DFT results

According to DFT-PBEsol, the barium magnesium sulfide Ba2MgS3 [Immm, #71] (remark: without LO-TO splitting) has a highest phonon wavenumber at q = 0 (without LO–TO splitting) of 256 cm⁻¹.
In experiments on unstrained MgSiO3 (enstatite, Pbca), the band gap is 8.8 eV (300 K, normal-incidence specular reflectance). At the PBEsol+D3(BJ) level, post-perovskite magnesium metasilicate (+2% uniaxial deformation along [010], cell otherwise fixed) shows a theoretical lowest direct bandgap of 4.792 eV.
According to DFT-PBEsol, LaGeN2F [Cmcm] has a min. optical phonon freq. at Γ (imag. as negative) of -33.21 cm⁻¹.
At the r2SCAN+D3(BJ) level, the cesium rubidium magnesium bromide CsRb2MgBr5 [Immm, #71] (ε_biax = -1.5% in the (100) plane) shows an energy relative to the unstrained structure of 2.185 meV per atom and a ⟨σ_∥⟩ (tension positive) of -0.666 GPa.
According to DFT-r2SCAN, SnGeSi2O8 [Immm, #71] has a direction-averaged hole mass m_h (harmonic mean) of 1.342 mₑ.
According to HSE06+BSE, CsLaSe2O8 [P-3m1, #164] (keeping the CsLaS2O8 lattice) (remark: doubtful) has a binding energy E_b of the lowest-energy direct exciton of 2.311 eV, an energy of the first bright exciton of 4.017 eV and a BSE refractive index at 589 nm of 1.723.
At the DFT-PBEsol level, Ba3GeSe5 [I4/mcm, #140] shows an elastic constant C13 of 30.07 GPa, an elastic constant C33 of 63.06 GPa, an elastic constant C44 of 31.05 GPa, a ν (Hill average) of 0.260, a speed of sound (longitudinal, polycrystalline) of 3.433 km s⁻¹ and a speed of sound (shear waves, polycrystal) of 1.954 km s⁻¹.
According to DFT-HSE06, V2MoFe [Fm-3m] has a min. optical phonon freq. at Γ (imag. as negative) of 236.6 cm⁻¹.
At the DFT-r2SCAN level, the scandium copper sulfide ScCuS2 [R-3m, #166] shows a unit-cell edge length a of 3.791 Å, a unit cell dimension c of 20.95 Å, a D_calc of 3.297 g/cm3 and an average nearest-neighbour interatomic distance of 2.235 Å.
According to DFT-r2SCAN, Ga2Al4P3As3 [P3m1, #156] has an effective mass of electrons of 0.30 mₑ.
According to MACE-MPA-0 (machine-learned potential), the mercury magnesium sulfide Hg4MgS5 [R-3m, #166] has a formation energy of -0.2 eV/atom.
At the PET-OMat-S+D3(BJ) (machine-learned potential) level, In3Ga2P3Sb2 [R3m, #160] (+2% uniaxial deformation along [1-100]) shows a min. optical phonon freq. at Γ (imag. as negative) of 20.74 cm⁻¹.
At the DFT-PBEsol level, Mn2FeAl [F-43m] (remark: doubtful; without LO-TO splitting) shows a highest phonon wavenumber at q = 0 (without LO–TO splitting) of 383 cm⁻¹.
At the DFT-HSE06 level, the magnesium platinum silver germanide Mg4PtAgGe2 [P-6m2, #187] shows a formation energy of -0.3 eV/atom.
According to DFT-HSE06, the sodium silver gold sulfide Na2AgAuS2 [P-6m2, #187] has a theoretical band gap E_g of 0.0 eV.
At the PET-OMat-S (machine-learned potential) level, intermetallic Nb6IrAl [Pm-3, #200] shows a Hill shear modulus of 78.49 GPa, a Young's modulus E in the Hill approximation of 205.1 GPa, an elastic constant C11 of 319.4 GPa, an elastic constant C12 of 105.7 GPa, an elastic constant C44 of 63.72 GPa and a ν (Hill average) of 0.307.
According to vdW-DF3-opt2, Ta2WSnS8 [P3m1] has a theoretical band gap E_g of 0.0 eV.
At the r2SCAN+D3(BJ) level, HfSnSe2Te2 [P-3m1, #164] (-3.6% uniaxial deformation along [0001], cell otherwise fixed) (remark: without LO-TO splitting) shows a highest phonon wavenumber at q = 0 (without LO–TO splitting) of 246 cm⁻¹.
At the r2SCAN+D4 level, K2NiF4-type Ca2SiO4 [I4/mmm] (+0.8% uniaxial strain along [110]) (remark: without LO-TO splitting) shows a highest phonon wavenumber at q = 0 (without LO–TO splitting) of 742 cm⁻¹.
According to optB86b-vdW+U+SOC, CuCrO2 (cuprous chromite) [Cmcm, #63] (-3% uniaxial deformation along [100]) has a net spin moment of 0.0 μB/atom.
According to DFT (LDA), the magnesium cadmium mercury telluride Mg2Cd2HgTe5 [R3m, #160] (at p = 3 GPa) has a theoretical lowest direct bandgap of 0.682 eV.
According to GW (G₀W₀@r2SCAN), the magnesium hafnium oxide Mg2HfO4 [C2/m, #12] has a theoretical band gap E_g of 6.1 eV.
According to optB88-vdW, intermetallic ScCu2Al [Fm-3m, #225] has an average DOS within approximately ±0.2 eV of the Fermi level of 0.413 states/eV per atom and an average v_F of 5.593 10⁵ m/s.
At the MACE-MPA-0 (machine-learned potential) level, intermetallic Hf3ZrAl2 [P-3m1, #164] shows a Hill shear modulus of 62.45 GPa, a Young's modulus E in the Hill approximation of 159.3 GPa, an elastic constant C11 of 194.1 GPa, an elastic constant C12 of 96.33 GPa, an elastic constant C13 of 62.60 GPa and an elastic constant C33 of 232.3 GPa.
According to DFT-HSE06, Cs2GeCl5I [I4mm, #107] has a formation energy of -1.4 eV/atom.
At the DFT-PBEsol level, Ca3Nb2O8 [R-3m] shows a formation energy of -2.9 eV/atom.
According to DFT-HSE06, TaCo2Cu [P4/mmm] (remark: doubtful: it includes the strain energy of another functional's geometry) has a formation energy of 0.2 eV/atom.
According to HISS, TaNbC2 [P-6m2] has a min. optical phonon freq. at Γ (imag. as negative) of 220.3 cm⁻¹.
According to WC, the yttrium nickel telluride Y2Ni2Te [P-6m2, #187] has an average DOS within approximately ±0.2 eV of the Fermi level of 1.196 states/eV per atom.
At the DFT-PBEsol level, MgCN2 (magnesium cyanamide) [R-3m, #166] (-3% uniaxial deformation along [11-20]) shows a theoretical lowest direct bandgap of 4.549 eV.
At the AM05 level, La2Cu3Si [Pmm2] shows an average DOS within approximately ±0.2 eV of the Fermi level of 0.627 states/eV per atom.
At the r2SCAN+D3(BJ) level, NbSe2H [R3m, #160] shows a theoretical lowest direct bandgap of 2.143 eV.